Compound, Symmetry, System, Functional, Remark, Work function [eV], lab value
cubic MnRh, "Pm-3m, No. 221", "(110) slab, 16.9 Å film", PW91, -, 4.26, -
monoclinic ZrSnS2Se2, "Cm, No. 8", "two-dimensional crystal, 1 layer", LDA, doubtful, 6.27, -
orthorhombic TiSi, "Cmmm, No. 65", "(010) slab, 16.4 Å film", GGA-PBEsol, -, 3.66, -
tetragonal Ti2Ag, "I4/mmm, No. 139", "(001) slab, 17.9 Å film", r²SCAN+rVV10, -, 4.08, -
θ-Al2Cu, -, "(100) slab, 9.0 Å film", PBEsol+D3(BJ), -, 4.20, -
GeSi2C2Sn, I-4m2, "(100) surface, 7.0 Å film", r²SCAN, -, 4.60, -
monoclinic Hf4ZnSn, "C2/m, No. 12", "(010) slab, 7.3 Å film", GGA-PBEsol, -, 3.76, -
Ta3Cu, Pm-3m, "(111) surface, 9.3 Å film", r²SCAN, -, 4.69, -
CrIrCoPb, F-43m, "(110) surface, 6.7 Å film", GGA-PBE, doubtful, 4.15, -
tetragonal RhO2, "P42/mnm, No. 136", "(110) slab, 12.7 Å film", optB88-vdW, -, 6.84, -
HfZrV2S8, -, two-dimensional crystal, GGA-PBE, -, 5.88, -
monoclinic Li3Mg2, "C2/m, No. 12", "(001) slab, 8.9 Å film", PBEsol+D3(BJ), -, 3.18, -
beta-brass (CuZn), -, "(110) slab, 12.5 Å film", LDA, -, 4.73, -
hcp Y, -, "(0001) slab, 8.4 Å film", GGA-PBEsol, -, 3.37, Y (P63/mmc): work function = 3.23 eV
Cu, Fm-3m, "(001) surface, 16.3 Å film", rVV10, -, 4.79, "work function = 4.59 eV (fcc, single crystal, (001) face)"
CrOCl, -, "neutral Cr vacancy in a sheet, 24-atom cell", vdW-DF-C09, doubtful, 6.29, -
breithauptite (NiSb), P63/mmc, "(11-20) surface, 5.9 Å film", GGA-PBE, -, 4.41, -
IrRhAs2I2, -, sheet, GGA-PBE, -, 4.59, -
Y2AlSi2, Immm, "(100) surface, 8.1 Å film", r²SCAN, -, 3.66, -
orthorhombic AuCu2Sn, "Cmcm, No. 63", "(001) slab, 6.6 Å film", PBE+D3(BJ), -, 4.39, -
orthorhombic CSi2, "Imma, No. 74", "(110) slab, 7.6 Å film", GGA-PBEsol, -, 4.58, -
tetragonal WGe2, "I4/mmm, No. 139", "(110) slab, 9.4 Å film", GGA-PBEsol, -, 4.47, -
hexagonal K2HgAs, "P63/mmc, No. 194", "(10-10) slab, 13.5 Å film", GGA-PBE, doubtful, 2.09, -
orthorhombic NbWGe2Si2, "Amm2, No. 38", "(010) slab, 9.4 Å film", GGA-PBE, -, 4.20, -
Co, -, "(0001) film, about 10 Å thick, with Ir for the outermost Co", GGA-PBE, -, 5.39, -
L12 LiAl3, -, "(111) slab, 11.6 Å film", GGA-PBE, -, 3.98, -
trigonal Ni2In3, "P-3m1, No. 164", "(0001) slab, 21.1 Å film", WC, -, 4.24, -
zinc-blende GaBi, -, "(110) slab, 6.7 Å film", RPBE, -, 4.04, -
rhombohedral NiPd, "R-3m, No. 166", "(11-20) slab, 4.0 Å film", GGA-PBE, -, 4.64, -
B2 IrAl, Pm-3m, "(110) surface, 12.7 Å film", GGA-PBEsol, -, 5.08, -
tetragonal Ta2NbC3, "I4/mmm, No. 139", "(001) slab, 13.3 Å film", GGA-PBEsol, -, 3.80, -
cubic MnS, "Fm-3m, No. 225", "(001) slab, 12.4 Å film", GGA-PBEsol, not the ground state, 4.04, -